Computed values

According to LAK ΔSCF on r²SCAN geometries, an In atom (with a share of the trapped electrons; neighbours O at 2.18, 2.20, 2.22 and 2.25 Å; nearest metal In at 2.80 Å; 2.76 Å from the defect) at interstitial H (charge -1; as a hydroxyl; nearest metals Ga at 2.4 Å, In at 2.6 Å, In at 2.8 Å, Ga at 2.8 Å and In at 2.8 Å) in InGaZnO₄ in a low-density amorphous state at 5.53 g/cm³ (remark: not checked against measurements; a learned potential made the glass; the structure isn't a minimum in HSE06; metals trap two of the electrons, and in HSE06 such forms are almost never as stable as charge +1; includes a lasting rearrangement of the glass; without the cell's charged background, about 0.2 eV higher per unit of positive charge) has a core-level In 3d binding-energy shift (relative to its element's mean in the defect-free film) of 0.06 eV.